Calculated properties

formula  space group  functional  density [g/cm³]  energy above competing phases [meV/atom]  cohesive energy [eV/atom]  states at Fermi level [per eV per atom]
monoclinic Cs6OSn  C2/m, monoclinic  DFT (r2SCAN)  3.13  51  1.78  0.26